DFT results

Q: What does r²SCAN+rVV10 give for SnSe3 (C2)?
A: The net magnetization is 0.00 μ_B/atom.

Q: What does DD-RSH-CAM with spin-orbit coupling give for zinc blende cadmium telluride?
A: The computed DD-RSH-CAM minimum direct gap minus fundamental gap is 0.00 eV.

Task: estimate the r²SCAN result for Ti17CrAl6 (Amm2).
Answer: ρ_calc 4.30 g/cm³, decomposition energy ΔEd (compound minus competing phases) 20 meV atom⁻¹, cohesive energy 4.63 eV/atom and D(EF) 0.45 per eV per atom

Q: What does r²SCAN give for Zr5O3 (C2/c)?
A: The volume is 15.3 Å^3/atom.

Q: What does r²SCAN+rVV10 give for Pt3P4 (P21/c)?
A: The ρ_calc is 10.88 g/cm³, the decomposition energy ΔEd (compound minus competing phases) is 69 meV atom⁻¹, the cohesive energy is 5.29 eV/atom and the D(EF) is 0.15 per eV per atom.

Q: What does r²SCAN+U give for FeRu(BO3)2 (R-3)?
A: The ρ_calc is 4.99 g/cm³.

As measured, CoS (α) has a formation enthalpy of -19.3 kcal/mol (298 K, precipitated).
Q: What does r²SCAN+rVV10 give for cobalt(II) sulfide (F-43m)?
A: The formation energy per atom is -0.49 eV/atom.

Task: estimate the a learned potential, on a structure that the potential relaxed and DFT didn't result for Sr4Ni2O7 (Cmce).
Answer: volume of the MLFF-optimized structure without DFT optimization 13.56 Å^3/atom, formation energy from a machine-learning potential on its own relaxed structure without DFT relaxation -2.355 eV/atom and MLIP energy above competing phases (MLIP-relaxed structure, no DFT relaxation) 34 meV atom⁻¹

Q: What does r²SCAN give for Mg4Mn3Ga3 (Cmmm)?
A: The maximum magnetic moment on an individual atom is 3.58 μB, the magnetisation μ0M is 0.00 T, the modulus of the electron spin polarization P(EF) is 0.00 % and the lowest energy among non-FM spin configurations, referenced to FM is -42 meV per magnetic atom.

Q: What does r²SCAN give for Ni2WAl (Pm-3m)?
A: The formation energy per atom is -0.16 eV/atom.

Q: What does r²SCAN+U give for Ni3VO5 (P2/m)?
A: The net magnetization is 0.06 μ_B/atom.

Task: estimate the r²SCAN result for Na4MoSe5 (R-3m).
Answer: maximum magnetic moment on an individual atom 0.42 μB, magnetisation μ0M 0.02 T, modulus of the electron spin polarization P(EF) 78 % and lowest energy among non-FM spin configurations, referenced to FM 9 meV per magnetic atom